First-principles data

Compound  System  Method  Lower end of the Si–Si bond-length range [Å]  max. Si-Si bond distance [Å]  Surface–adsorbate Si–N bond length [Å]
bare Si(100), with buckled dimers (p(2×2))  surface Si atom (bonded to 3 Si, and to N of the adsorbate; 0.4 Å below the adsorbate-free surface's top heavy atom) beside intact adsorbed Co(CO)3(NO), coverage 0.85 per nm²  r2SCAN+rVV10  2.31  2.46  1.78